According to DFT-PBEsol, the band of the bend of SiH bonded to three Si (6 modes per cell) at the reacting site after the step Si-H* + MoO2Cl2 → Si-MoO2Cl* + HCl on H/Si(111) at 1 ML coverage (one H atop each surface Si) (A_cell = 1.2 nm²) (remark: not checked against measurements; the product may have lower forms; rough, from few k-points) has an infrared intensity (per cell, summed over both in-plane directions) of 1800 km/mol.